Within PBEsol+SOC, CoF6Tl in R-3 (remark: doubtful: the average over energy may be far from the value at the Fermi level itself, and can even change the other way) is found to have an electronic DOS in a window of about ±0.2 eV centered on the Fermi energy of 0.709 states/eV per atom. Within r2SCAN, Al2V3 in P4/mbm (at 10 gigapascals) is found to have an electronic DOS in a window of about ±0.2 eV centered on the Fermi energy of 0.472 states/eV per atom. Within PBEsol, CuDyOSe in P4/nmm is found to have an electronic DOS in a window of about ±0.2 eV centered on the Fermi energy of 1.932 states/eV per atom, a spin polarisation near the Fermi level of -97.96 % and a highest spin moment of any atom of 4.750 μB. CoSi2Ta2 in P4/mbm was studied in TM, where its electronic DOS in a window of about ±0.2 eV centered on the Fermi energy equals 0.737 states/eV per atom. Pt5NiAu4 in P4/mmm was studied in PBEsol, where its electronic DOS in a window of about ±0.2 eV centered on the Fermi energy equals 0.862 states/eV per atom, its spin polarisation near the Fermi level equals -17.32 % and its highest spin moment of any atom equals 0.799 μB. Within GAM, AsBaY in I4/mmm is found to have an electronic DOS in a window of about ±0.2 eV centered on the Fermi energy of 1.348 states/eV per atom. Within EV93, GeSn in C2/m is found to have an electronic DOS in a window of about ±0.2 eV centered on the Fermi energy of 0.010 states/eV per atom. ReS2Se2V in P-6m2 (at the lattice parameters of ZrVS2Se2) was studied in rVV10, where its electronic DOS in a window of about ±0.2 eV centered on the Fermi energy equals 0.644 states/eV per atom, its spin polarisation near the Fermi level equals 11.21 % and its highest spin moment of any atom equals 1.248 μB. Within r2SCAN, Cd3SSe3Sn in I4mm is found to have an electronic DOS in a window of about ±0.2 eV centered on the Fermi energy of 0.125 states/eV per atom. Lu2SeSn in R-3m was studied in PBEsol, where its electronic DOS in a window of about ±0.2 eV centered on the Fermi energy equals 0.417 states/eV per atom, its mean magnitude of the group velocity on the Fermi surface equals 4.462 10⁵ m/s, its G_VRH equals 24.59 GPa, its E_Hill equals 65.69 GPa, its C11 equals 82.98 GPa and its C12 equals 50.77 GPa. Within LAK, BaPtIrGe2 in I-4m2 is found to have an electronic DOS in a window of about ±0.2 eV centered on the Fermi energy of 0.380 states/eV per atom. PbSe3SnZn in I4mm was studied in HSEsol+SOC, where its electronic DOS in a window of about ±0.2 eV centered on the Fermi energy equals 0.074 states/eV per atom. AuCu in Pm-3m was studied in r2SCAN, where its electronic DOS in a window of about ±0.2 eV centered on the Fermi energy equals 0.291 states/eV per atom, its mean magnitude of the group velocity on the Fermi surface equals 11.27 10⁵ m/s, its C11 equals 153.2 GPa, its C12 equals 158.6 GPa and its C44 equals 75.96 GPa. 1T-palladium diselenide (uniaxially strained by -2.4% along [0001]) was studied in HSE12s, where its electronic DOS in a window of about ±0.2 eV centered on the Fermi energy equals 0.296 states/eV per atom and its mean magnitude of the group velocity on the Fermi surface equals 5.324 10⁵ m/s. Au4Ca2GaZn3 in P-4m2 was studied in r2SCAN (remark: doubtful), where its electronic DOS in a window of about ±0.2 eV centered on the Fermi energy equals 0.403 states/eV per atom. Ga2Ni2Se5 in P-3m1 was studied in rVV10, where its electronic DOS in a window of about ±0.2 eV centered on the Fermi energy equals 0.505 states/eV per atom, its G_VRH equals 21.01 GPa, its E_Hill equals 54.67 GPa, its C11 equals 100.2 GPa, its C12 equals 37.00 GPa and its C13 equals 21.92 GPa.